Bi2WO6 (Aea2), -0.8% strain applied along the [001] axis by DFT-PBEsol (remark: doubtful) → average electron effective mass 1.44 mₑ
AlB3N4 (Pm), sheared by +3.6% between the [100] and [010] axes by GFN1-xTB (tight binding) → average electron effective mass 0.59 mₑ